Calculations on SnSi3O8 in Immm with SCAN (remark: doubtful: the cell and its end members may not have kept one structure) yield an energy of mixing from SnO2 and SiO2 in the P42/mnm structure of 133.3 meV/atom.
With r2SCAN, we obtain for orthorhombic ordered Sn0.75Si0.25O2 in Immm (remark: doubtful: it includes the strain energy of another functional's geometry) an energy of mixing from SnO2 and SiO2 in the P42/mnm structure of 92.63 meV/atom.